DFT results

Zr4Ni7Si8 (P-42m, #111), He in an interstitial position
functional: GGA-PBEsol
binding energy of one added He atom: -2.41 eV
volume that one added He atom takes up: 5.8 Å³
change of the cell's net moment with one He atom added: 0.00 μB

Zr4Ti5N10 (P-1, #2), He in an interstitial position
functional: r²SCAN
remark: in a cell of 19 atoms
binding energy of one added He atom: -0.84 eV
volume that one added He atom takes up: 1.6 Å³

Th2RhP (Cmcm, #63), He in an interstitial position
functional: r²SCAN
binding energy of one added He atom: -1.75 eV
volume that one added He atom takes up: 5.5 Å³
change of the cell's net moment with one He atom added: 0.00 μB

Zr3Cu2P4 (R-3m, #166), He in an interstitial position
functional: r²SCAN
binding energy of one added He atom: -1.44 eV
volume that one added He atom takes up: 4.4 Å³
change of the cell's net moment with one He atom added: 0.00 μB

MgMoO4 (P-1, #2), He in an interstitial position
functional: r²SCAN
binding energy of one added He atom: -0.61 eV
volume that one added He atom takes up: 10.5 Å³
change of the cell's net moment with one He atom added: 0.00 μB

HfAs2O7 (P21), interstitial He
functional: r²SCAN
remark: in a cell of 20 atoms
binding energy of one added He atom: -0.04 eV
volume that one added He atom takes up: 2.9 Å³

Yb4Ta6C9 (P2/m), interstitial He
functional: r²SCAN
binding energy of one added He atom: -1.24 eV
volume that one added He atom takes up: 3.2 Å³
change of the cell's net moment with one He atom added: 0.17 μB

Hf2Ta6N9 (Amm2, #38), He in an interstitial position
functional: r²SCAN
binding energy of one added He atom: -0.39 eV
volume that one added He atom takes up: 1.1 Å³
change of the cell's net moment with one He atom added: 0.00 μB

NiIrP6 (Pn-3, #201), He in an interstitial position
functional: r²SCAN
binding energy of one added He atom: -0.14 eV
volume that one added He atom takes up: 0.9 Å³
change of the cell's net moment with one He atom added: 0.02 μB

HfNb3S6 (P6_322, #182), He in an interstitial position
functional: r²SCAN
binding energy of one added He atom: -0.65 eV
volume that one added He atom takes up: 5.0 Å³
change of the cell's net moment with one He atom added: 0.12 μB

LaBiMnO6 (P-31c, #163), He in an interstitial position
functional: r²SCAN
binding energy of one added He atom: -0.61 eV
volume that one added He atom takes up: -18.4 Å³
change of the cell's net moment with one He atom added: 0.00 μB

CaPa2HfO8 (P-42m, #111), He in an interstitial position
functional: r²SCAN
remark: in a cell of 24 atoms
binding energy of one added He atom: -0.86 eV
volume that one added He atom takes up: 3.0 Å³

Al3(CN2)3N (R3, #146), He in an interstitial position
functional: r²SCAN
remark: in a cell of 26 atoms
binding energy of one added He atom: -0.03 eV
volume that one added He atom takes up: 0.7 Å³

Lu2N (P-6m2, #187), He in an interstitial position
functional: r²SCAN
binding energy of one added He atom: -1.93 eV
volume that one added He atom takes up: 1.8 Å³
change of the cell's net moment with one He atom added: -0.93 μB